Simulation summary

Calculations on Mg2OS (space group Pmmn) with r2SCAN shifted to the HSE06 gap yield a n (E ∥ a, λ = 589 nm) of 2.12, a refractive index n along [010] at λ = 589 nm of 2.11 and a refractive index n in the crystallographic c direction at λ = 589 nm of 2.06.
With r2SCAN+rVV10, we obtain for recoil-free γ-ray resonance absorption by osmium-189 in OsBr5Cl (space group P-1) a ⟨δ⟩ relative to a ¹⁸⁹Ir Mössbauer source of 0.91 mm/s.
With r2SCAN+U, we obtain for CaCo2O4 (space group Pnma) a formation energy of -1.84 eV atom⁻¹.
Calculations on Cu3RhLa4 (space group Pmm2) with r²SCAN yield a magnetic moment per atom of 0.06 μ_B/atom.